crystal & symmetry & case & theory & result \\
\hline
MnFePtNi & P4mm & - & PBEsol & C13 164.3 GPa; C33 285.2 GPa; C44 117.6 GPa; ν (Hill average) 0.299; aggregate compressional wave velocity V_P 5.149 km s⁻¹; S-wave velocity of the polycrystalline material 2.758 km s⁻¹ \\
ZnSiN₂ & R3m & - & PBE+D4 & C13 90.88 GPa; C33 368.1 GPa; C44 74.76 GPa \\
LaLuO₃ & P3̄m1 & - & PBEsol & C13 96.39 GPa; C33 160.1 GPa; C44 73.47 GPa; ν (Hill average) 0.391; aggregate compressional wave velocity V_P 4.658 km s⁻¹; S-wave velocity of the polycrystalline material 1.973 km s⁻¹ \\
HfVN₂ & P6̄m2 & - & PBEsol & C13 166.9 GPa; C33 631.7 GPa; C44 129.2 GPa; ν (Hill average) 0.276; aggregate compressional wave velocity V_P 6.849 km s⁻¹; S-wave velocity of the polycrystalline material 3.811 km s⁻¹ \\
ordered AlTe₀.₅Se₀.₅ & R3m & - & PBE+D3(BJ) & C13 10.67 GPa; C33 33.33 GPa; C44 9.00 GPa; ν (Hill average) 0.249 \\
ordered GaTe₀.₅Se₀.₅ & P6̄m2 & - & r2SCAN+D3(BJ) & C13 9.41 GPa; C33 29.11 GPa; C44 9.46 GPa; ν (Hill average) 0.232 \\
Cs₃BrI₂ & I4/mmm & - & PBEsol & C13 2.83 GPa; C33 26.54 GPa; C44 2.37 GPa \\
GaBP₂ & R3m & - & PW91 & C13 43.23 GPa; C33 256.2 GPa; C44 65.95 GPa; ν (Hill average) 0.204; empirically estimated Vickers hardness 11.10 GPa; aggregate compressional wave velocity V_P 7.399 km s⁻¹ \\
Cd₂AsH & P4/mmm & - & PBE & C13 42.27 GPa; C33 86.28 GPa; C44 15.52 GPa; ν (Hill average) 0.408 \\
In2PAs & R3m & - & r2SCAN+D3(BJ) & C13 36.80 GPa; C33 122.3 GPa; C44 27.56 GPa; ν (Hill average) 0.291; empirically estimated Vickers hardness 4.772 GPa; aggregate compressional wave velocity V_P 4.536 km s⁻¹ \\
Al3As2Sb & I-4m2 & - & PBEsol & C13 49.11 GPa; C33 95.03 GPa; C44 44.58 GPa; ν (Hill average) 0.272; empirically estimated Vickers hardness 5.275 GPa; aggregate compressional wave velocity V_P 5.340 km s⁻¹ \\
HfSnSi₂O₈ & I4̄m2 & - & PBE & C13 137.5 GPa; C33 431.6 GPa; C44 90.41 GPa \\
ordered AlAs₀.₅Sb₀.₅ & P4̄m2 & - & LDA & C13 47.52 GPa; C33 95.45 GPa; C44 46.04 GPa; ν (Hill average) 0.261; empirically estimated Vickers hardness 5.514 GPa; aggregate compressional wave velocity V_P 5.235 km s⁻¹ \\
NbS₂ & P3̄m1 & - & GFN1-xTB (tight binding) & C13 53.83 GPa; C33 213.1 GPa; C44 18.22 GPa; ν (Hill average) 0.329 \\
Co2NI & P-4m2 & - & PBEsol & C13 79.80 GPa; C33 136.4 GPa; C44 4.87 GPa; ν (Hill average) 0.444; aggregate compressional wave velocity V_P 4.154 km s⁻¹; S-wave velocity of the polycrystalline material 1.323 km s⁻¹ \\
Ti2CN & P4/mmm & on the lattice of Zr2CN & PBE & C13 52.95 GPa; C33 122.2 GPa; C44 138.8 GPa; ħω_p (directional average) 4.683 eV; intraband plasma energy for polarisation parallel to the basal plane 4.578 eV; bare c-axis plasma frequency ω_p,c 4.888 eV \\
HgPbS2 & P4/mmm & - & vdW-DF2 & C13 26.09 GPa; C33 92.94 GPa; C44 16.48 GPa; ν (Hill average) 0.301; aggregate compressional wave velocity V_P 3.281 km s⁻¹; S-wave velocity of the polycrystalline material 1.751 km s⁻¹ \\
ordered W₀.₅Mo₀.₅SSe & P6̄m2 & - & PBE+D3(BJ) & C13 11.90 GPa; C33 66.25 GPa; C44 21.95 GPa; ν (Hill average) 0.200 \\
Cd₂MgSSe₂ & I4̄m2 & - & PBE & C13 41.05 GPa; C33 58.98 GPa; C44 22.98 GPa; ν (Hill average) 0.347; aggregate compressional wave velocity V_P 3.949 km s⁻¹; S-wave velocity of the polycrystalline material 1.909 km s⁻¹ \\
TaSiC₂ & R3m & - & PBEsol & C13 109.2 GPa; C33 400.4 GPa; C44 50.02 GPa; ν (Hill average) 0.307; aggregate compressional wave velocity V_P 6.467 km s⁻¹; S-wave velocity of the polycrystalline material 3.414 km s⁻¹ \\
ordered Hf₀.₅Ti₀.₅N & P4/mmm & - & PBE & C13 114.9 GPa; C33 589.6 GPa; C44 137.8 GPa; ν (Hill average) 0.235; aggregate compressional wave velocity V_P 7.130 km s⁻¹; S-wave velocity of the polycrystalline material 4.195 km s⁻¹ \\
ordered W₀.₅Mo₀.₅O₂ & P6̄m2 & - & r2SCAN+rVV10 & C13 13.38 GPa; C33 63.09 GPa; C44 13.70 GPa; ν (Hill average) 0.264 \\
ScBiSe₂Te & R3m & - & PBE+D3(BJ) & C13 23.01 GPa; C33 63.69 GPa; C44 23.78 GPa; ν (Hill average) 0.245 \\
MgZnSe2 & P3m1 & - & LDA & C13 40.89 GPa; C33 100.5 GPa; C44 14.63 GPa \\